Simulation summary

## monoclinic AgAu8Ge2 (C2/m)
DFT (r2SCAN) results
bare Drude plasma energy: 5.04 eV
smallest eigenvalue of the unscreened plasma frequency tensor: 4.57 eV
plasmonic quality factor −ε1/ε2 at 633 nm: 1.0
solar absorptance αs (opaque): 27 %
daylight transmittance of a 10 nm film: 27 %
width of the photon-energy range with hyperbolic dispersion: 0.00 eV

## trigonal MnNi2Ga2 (P-3m1)
DFT (r2SCAN) results
bare Drude plasma energy: 5.73 eV
smallest eigenvalue of the unscreened plasma frequency tensor: 5.54 eV
lowest plasmon frequency: 15.01 eV
plasmonic quality factor −ε1/ε2 at 633 nm: 0.16
solar absorptance αs (opaque): 41 %
daylight transmittance of a 10 nm film: 36 %

## Zr2Ni2Al (P4/mbm)
DFT (r2SCAN) results
bare Drude plasma energy: 3.67 eV
smallest eigenvalue of the unscreened plasma frequency tensor: 2.70 eV
lowest plasmon frequency: 16.16 eV
solar absorptance αs (opaque): 40 %
daylight transmittance of a 10 nm film: 20 %
width of the photon-energy range with hyperbolic dispersion: 0.00 eV

## tetragonal PdZn2Al (P4/mmm)
DFT (r2SCAN) results
bare Drude plasma energy: 8.05 eV
smallest eigenvalue of the unscreened plasma frequency tensor: 7.82 eV
lowest plasmon frequency: 15.12 eV
plasmonic quality factor −ε1/ε2 at 633 nm: 0.69
solar absorptance αs (opaque): 28 %
daylight transmittance of a 10 nm film: 25 %

## tetragonal Y2PdAl8 (P4/mmm)
DFT (r2SCAN) results
bare Drude plasma energy: 5.00 eV
smallest eigenvalue of the unscreened plasma frequency tensor: 3.14 eV
lowest plasmon frequency: 15.18 eV
solar absorptance αs (opaque): 41 %
daylight transmittance of a 10 nm film: 16 %
width of the photon-energy range with hyperbolic dispersion: 0.00 eV

## orthorhombic In3Ga8Sn3 (Immm)
DFT (r2SCAN) results
bare Drude plasma energy: 6.30 eV
smallest eigenvalue of the unscreened plasma frequency tensor: 5.59 eV
lowest plasmon frequency: 12.88 eV
plasmonic quality factor −ε1/ε2 at 633 nm: 1.3
solar absorptance αs (opaque): 16 %
daylight transmittance of a 10 nm film: 10 %

## TbRhGe (Pnma)
DFT (r2SCAN) results
bare Drude plasma energy: 3.08 eV
smallest eigenvalue of the unscreened plasma frequency tensor: 2.69 eV
lowest plasmon frequency: 16.11 eV
solar absorptance αs (opaque): 50 %
daylight transmittance of a 10 nm film: 29 %
width of the photon-energy range with hyperbolic dispersion: 0.00 eV

## trigonal Ca2Zn6Al (P-3m1)
DFT (r2SCAN) results
bare Drude plasma energy: 5.39 eV
smallest eigenvalue of the unscreened plasma frequency tensor: 5.28 eV
lowest plasmon frequency: 12.32 eV
plasmonic quality factor −ε1/ε2 at 633 nm: 1.3
solar absorptance αs (opaque): 24 %
daylight transmittance of a 10 nm film: 27 %

## Y4Pt3Zn (Pmm2)
DFT (r2SCAN) results
bare Drude plasma energy: 3.58 eV
smallest eigenvalue of the unscreened plasma frequency tensor: 2.34 eV
lowest plasmon frequency: 12.31 eV
plasmonic quality factor −ε1/ε2 at 633 nm: 0.48
solar absorptance αs (opaque): 40 %
daylight transmittance of a 10 nm film: 39 %

## Ca2Ir4AlGe3 (P-4m2)
DFT (r2SCAN) results
bare Drude plasma energy: 3.97 eV
smallest eigenvalue of the unscreened plasma frequency tensor: 2.93 eV
lowest plasmon frequency: 18.21 eV
plasmonic quality factor −ε1/ε2 at 633 nm: 0.15
solar absorptance αs (opaque): 42 %
daylight transmittance of a 10 nm film: 29 %

## orthorhombic Zr2RhAu (Amm2)
DFT (r2SCAN) results
bare Drude plasma energy: 3.32 eV
smallest eigenvalue of the unscreened plasma frequency tensor: 3.26 eV
lowest plasmon frequency: 14.21 eV
plasmonic quality factor −ε1/ε2 at 633 nm: 0.01
solar absorptance αs (opaque): 43 %
daylight transmittance of a 10 nm film: 26 %

## LaGa2Al4 (Cmmm)
DFT (r2SCAN) results
bare Drude plasma energy: 5.54 eV
smallest eigenvalue of the unscreened plasma frequency tensor: 4.95 eV
lowest plasmon frequency: 14.12 eV
plasmonic quality factor −ε1/ε2 at 633 nm: 0.41
solar absorptance αs (opaque): 28 %
daylight transmittance of a 10 nm film: 12 %

## tetragonal Y2RuPtC (P4/mmm)
DFT (r2SCAN) results
bare Drude plasma energy: 4.89 eV
smallest eigenvalue of the unscreened plasma frequency tensor: 3.30 eV
lowest plasmon frequency: 8.23 eV
plasmonic quality factor −ε1/ε2 at 633 nm: 0.38
solar absorptance αs (opaque): 40 %
daylight transmittance of a 10 nm film: 43 %

## Sc2RuSnC (P4/mmm)
DFT (r2SCAN) results
bare Drude plasma energy: 5.03 eV
smallest eigenvalue of the unscreened plasma frequency tensor: 4.73 eV
lowest plasmon frequency: 7.90 eV
solar absorptance αs (opaque): 45 %
daylight transmittance of a 10 nm film: 32 %
width of the photon-energy range with hyperbolic dispersion: 0.00 eV

## rhombohedral PtInGe (R-3m)
DFT (r2SCAN) results
bare Drude plasma energy: 6.49 eV
lowest plasmon frequency: 14.05 eV
plasmonic quality factor −ε1/ε2 at 633 nm: 0.40
solar absorptance αs (opaque): 33 %
daylight transmittance of a 10 nm film: 29 %
width of the photon-energy range with hyperbolic dispersion: 0.00 eV

## tetragonal Y2Pt9Cu (P4/mmm)
DFT (r2SCAN) results
bare Drude plasma energy: 4.21 eV
smallest eigenvalue of the unscreened plasma frequency tensor: 3.02 eV
lowest plasmon frequency: 21.51 eV
solar absorptance αs (opaque): 38 %
daylight transmittance of a 10 nm film: 14 %
width of the photon-energy range with hyperbolic dispersion: 0.00 eV